With HSE06, we obtain for B2 Ir2 Pb1 (space group I4/mmm) (remark: doubtful) a D(E) averaged from about 0.2 eV below to about 0.2 eV above E$_{F}$ of 0.381 states/eV per atom. Calculations on Ag1 Ni2 Sn1 (space group Ama2) (pressure: 6 GPa) with r2SCAN yield a D(E) averaged from about 0.2 eV below to about 0.2 eV above E$_{F}$ of 0.582 states/eV per atom. With r2SCAN, we obtain for Cr1 Cu3 (space group Pmmn) (remark: not the ground state) a D(E) averaged from about 0.2 eV below to about 0.2 eV above E$_{F}$ of 0.508 states/eV per atom, a spin polarisation near the Fermi level of 10.24 % and a max. atomic spin moment m$_{s}$ of 3.232 μB. Calculations on Ni1 Pt7 (space group Fm-3m) (uniaxially strained by -3% along [111]) with optB86b-vdW yield a D(E) averaged from about 0.2 eV below to about 0.2 eV above E$_{F}$ of 1.627 states/eV per atom, a spin polarisation near the Fermi level of -24.02 % and a max. atomic spin moment m$_{s}$ of 0.838 μB. With MS-B86bl, we obtain for Al1 Ga3 P1 Sb3 (space group R3m) (biaxially strained by -0.5% in the (0001) plane) a D(E) averaged from about 0.2 eV below to about 0.2 eV above E$_{F}$ of 0.034 states/eV per atom. Calculations on Mo1 Ta6 W1 (space group I4/mmm) (biaxially strained by +1% in the (110) plane) with PBEsol yield a D(E) averaged from about 0.2 eV below to about 0.2 eV above E$_{F}$ of 1.074 states/eV per atom, an energy difference ΔE with respect to the unstrained lattice of 3.435 meV/atom and an avg. in-plane stress (+ = tension) of 2.922 GPa. Calculations on Ag9Au (space group Pmmm) with MGGAC (remark: doubtful: the k-mesh, or the interpolation on it, may be too coarse) yield a D(E) averaged from about 0.2 eV below to about 0.2 eV above E$_{F}$ of 0.257 states/eV per atom. With HSE06+D3(BJ), we obtain for TiSnTaS6 (space group R3) (-0.8% biaxial strain in the (0001) plane) a D(E) averaged from about 0.2 eV below to about 0.2 eV above E$_{F}$ of 0.143 states/eV per atom, an energy difference ΔE with respect to the unstrained lattice of 1.446 meV/atom and an avg. in-plane stress (+ = tension) of -1.459 GPa. With OFR2, we obtain for Cu1 F6 Tc1 (space group R-3) (biaxially strained by -0.75% in the (0001) plane) (remark: doubtful: the average over energy may be far from the value at the Fermi level itself, and can even change the other way) a D(E) averaged from about 0.2 eV below to about 0.2 eV above E$_{F}$ of 1.472 states/eV per atom. With r2SCAN, we obtain for C4 Hf1 Ta1 V2 (space group C2/m) (uniaxially strained by +1.5% along [100]) (remark: doubtful: the average over energy may be far from the value at the Fermi level itself, and can even change the other way) a D(E) averaged from about 0.2 eV below to about 0.2 eV above E$_{F}$ of 0.418 states/eV per atom. With LDA, we obtain for Co1 Ir2 Ta1 (space group Amm2) (with the lattice vectors of MoIr$_{2}$Co) a D(E) averaged from about 0.2 eV below to about 0.2 eV above E$_{F}$ of 0.586 states/eV per atom. With HSE06, we obtain for SrNbSe3 (space group Pm-3m) a D(E) averaged from about 0.2 eV below to about 0.2 eV above E$_{F}$ of 0.271 states/eV per atom. With PBEsol+SOC, we obtain for In1 O3 V1 (space group P6$_{3}$/mmc) a D(E) averaged from about 0.2 eV below to about 0.2 eV above E$_{F}$ of 0.934 states/eV per atom, a max. atomic spin moment m$_{s}$ of 1.950 μB and a largest absolute orbital contribution to an atom's magnetic moment of 0.042 μB. With r2SCAN, we obtain for Hf3 Rh2 Ru1 (space group P4/mmm) a D(E) averaged from about 0.2 eV below to about 0.2 eV above E$_{F}$ of 0.688 states/eV per atom. Calculations on As2 B2 C2 La3 (space group C2/m) with LDA yield a D(E) averaged from about 0.2 eV below to about 0.2 eV above E$_{F}$ of 0.291 states/eV per atom. With r2SCAN+SOC, we obtain for LaIrCu (space group Imma) a D(E) averaged from about 0.2 eV below to about 0.2 eV above E$_{F}$ of 0.465 states/eV per atom.